Calculated properties

formula  space group  functional  remark  heat of formation [eV atom⁻¹]
Hg1 Pb2 S4 Sn1  Pmm2  SCAN  doubtful: it includes the strain energy of another functional's geometry  -0.37
Au2 Ba2 Co1 O2 Se2  I4/mmm  DFT (PBEsol)  -  -1.16
Al1 Co4 Ti3  Im3̄m  MS2  doubtful: it includes the strain energy of another functional's geometry  -0.61
CdHfO3  R-3  r2SCAN+D3(BJ)  -  -2.78
Hf2CuRh  P4/mmm  DFT (r2SCAN)  -  -0.49
Hf2 O8 Ta1 Y1  I4̄m2  r2SCAN+D3(BJ)  -  -3.29
Cs1 Li1 S2  Imm2  SevenNet-0 (machine-learned potential)  -  -0.87
Mg2NiN2  Fmmm  DFT-LDA  doubtful: it includes the strain energy of another functional's geometry  -0.63
Ge1 Hf2 Nb1 Si1 Ta1  C2/c  hybrid DFT (HSE06)  -  -0.74
NbMo4Si  Amm2  DFT (PBEsol)  -  -0.13
Hf2 Rh1 Ti1  P4/mmm  RPA@r2SCAN  -  -0.42
Ga3 In2 P3 Se1 Te2  Pmm2  SCAN  doubtful: it includes the strain energy of another functional's geometry  -0.39
Ba2 Ga3 Si1  P6̄m2  DFT (PBEsol)  -  -0.49
Al5 Ir4 Ti1  P4/mmm  optB88-vdW  doubtful: it includes the strain energy of another functional's geometry  -0.85
Ge1 P8 Si5  Cc  DFT (PBEsol)  -  0.01
S5 Se1 Sn2 Zr1  P3m1  DFT-LDA  -  -0.92